First-principles data

W in Im-3m, randomly distributed Si_W substitutional defects, 6.0 per 100 lattice sites | r2SCAN on PBEsol geometries | density of states at the Fermi level: 0.37 states/(eV atom)
hydroxylated monoclinic ZrO<sub>2</sub> (-111) surface with a bridging OH density of 4.5 nm⁻², tetrakis(ethylmethylamido)hafnium adsorbed, 1.33 nm² cell | rev-vdW-DF2//r2SCAN+rVV10 (remark: not checked against measurements; includes a rearrangement of the surface) | molecular adsorption energy (negative if bound): -1.75 eV
a-InGaZnO (In:Ga:Zn = 4:2:3), O atom (bonded to 1 In and 2 Ga; 3.23 Å from the defect) at an O vacancy holding two H (charge 0; as two H on metals; the missing O was bonded to 4 In; nearest metals In at 2.1 Å, In at 2.2 Å, In at 2.6 Å, In at 2.6 Å and In at 3.3 Å) | r²SCAN (remark: such values missed their lab check; a learned potential made the glass) | quadrupole coupling C_Q of ¹⁷O: 4.71 MHz | field-gradient asymmetry η: 0.27
a-InGaZnO (In:Ga:Zn = 3:1:2), In atom (with a share of the trapped electrons; neighbours O at 2.05, 2.14, 2.15 and 2.37 Å; nearest metal In at 2.82 Å; 5.1 Å from the defect) at interstitial H (charge -1; as a hydroxyl; nearest metals Zn at 2.3 Å, In at 2.4 Å, In at 2.7 Å, In at 2.8 Å and In at 3.0 Å) | r2SCAN ΔSCF (remark: not checked against measurements; a learned potential made the glass; metals trap two of the electrons, and in HSE06 such forms are almost never as stable as charge +1; includes a lasting rearrangement of the glass; without the cell's charged background, about 0.2 eV higher per unit of positive charge) | core-level In 3d binding-energy shift (relative to its element's mean in the defect-free film): -0.32 eV
indium gallium oxide (amorphous, 3 In per 1 Ga), O atom (bonded to 4 In; 3.68 Å from the defect) at an O vacancy (charge 0; the missing O was bonded to 3 In; nearest metals In at 1.8 Å, In at 2.2 Å, In at 2.3 Å, In at 2.8 Å and Ga at 3.8 Å) | HSE06 on r2SCAN geometries (remark: such values missed their lab check; a learned potential made the glass) | quadrupole coupling C_Q of ¹⁷O: 3.25 MHz
hydrogen interstitial (H_i) in amorphous In-Zn oxide with In:Zn = 1:1, 162-atom sample no. 1 | r2SCAN + transition-state theory (remark: a learned potential made the glass; the activation energy is too high, to judge by measurements) | activation energy of the defect's diffusivity (charge +1, 100 to 400 °C): 1.08 eV | log10 of the diffusivity's Arrhenius prefactor in cm²/s (charge +1, 100 to 400 °C): -1.7
zincblende Ga<sub>0.75</sub>Sc<sub>0.25</sub>N with 16.7% Lu cation substitution, stress-free, one quasi-random Ga28Sc12Lu8N48 cell | r²SCAN (remark: the same calculation in HSE06 missed its lab check) | theoretical band gap (counting any defect levels): 2.7 eV
freestanding (-101)-oriented monoclinic HfO<sub>2</sub> (P21/c) thin film with a thickness of 8 cation layers, with 1 × (O replaced by 2 Cl) on each face per 35 Å² cell | r2SCAN+rVV10 (remark: not checked against measurements; the k-mesh can miss a band edge) | ionisation energy (mean of both faces): 8.41 eV | electron affinity (mean of both faces): 4.30 eV | theoretical band gap (counting any surface states): 4.1 eV